First-principles data

We ran optB88-vdW//rev-vdW-DF2 on cyclo[CH(SiI₂)CHCHCHCH]/C54-TiSi₂(111), Si-terminated (remark: the same calculation in rev-vdW-DF2 missed its lab check) and found that its ΔEf [HI(g)/SiH₄(g)/CH₄(g)/H₂(g) reference] is 3.03 eV.
When substitutional F at the O site in a-InGaZnO with In:Ga:Zn = 4:1:1 (at an O site originally bonded to In at 2.11 Å, In at 2.11 Å, In at 2.11 Å, Fermi level at the conduction band minimum, against ½F2 and ½O2) is calculated with DD-PBE0 (remark: a learned potential made the glass; not checked against measurements; one site in one model; may include the glass's own relaxation), the formation energy in charge state +1 is -0.82 eV and the formation energy in charge state -1 is 0.47 eV.
We ran r2SCAN+rVV10//rev-vdW-DF2 on SiBrCl/TaSi₂(101̄2) (Si-terminated) (remark: the same calculation in rev-vdW-DF2 missed its lab check) and found that its ΔEf [HCl(g)/SiH₄(g)/HBr(g)/H₂(g) reference] is -2.28 eV.
We ran optB88-vdW//rev-vdW-DF2 on SiH₂F/Mo₅Si₃(110) (Si-terminated) (remark: the same calculation in rev-vdW-DF2 missed its lab check) and found that its energy of formation from HF(g), SiH₄(g) and H₂(g) is -2.51 eV.